| crystal | space group | system | theory | result |
|---|---|---|---|---|
| CaCo2Si2 | I4/mmm | under biaxial strain of +1.2% in the (001) plane | BEEF-vdW | density of states within about 0.2 eV of the Fermi energy 0.506 states/eV per atom; strain energy 3.253 meV per atom; average of the two in-plane principal stresses (tension taken as positive) 2.772 GPa |
| PdCu2Al | F-43m | - | BEEF-vdW | density of states within about 0.2 eV of the Fermi energy 0.330 states/eV per atom; average electron speed at the Fermi level 10.50 10⁵ m/s; isotropically averaged Drude plasma energy 8.490 eV; ρ0λ averaged over transport directions 7.287 10⁻¹⁶ Ω m² |